DFT results

We ran r2SCAN+SOC on P substituting for C in HfNb2CN2 in I4mm (1 in 5) (remark: doubtful: it includes the strain energy of another functional's geometry) and found that its substitution energy E_sub is 1.7 eV. We ran HSE06 hybrid DFT on the Nb_Al defect in CsCl-type PdAl (1 in 16) (remark: doubtful) and found that its substitution energy E_sub is 2.5 eV. We ran r2SCAN+D3(BJ)-ATM on the P_N defect (site 1 of 4) in ordered Sc0.875Al0.125N in #47 (1 in 16) and found that its substitution energy E_sub is 3.2 eV. We ran r2SCAN+SOC on a substitutional vanadium impurity at the Ti site (11-fold site) in Ti2Si3 in #69 (1 in 12) and found that its substitution energy E_sub is 1.2 eV.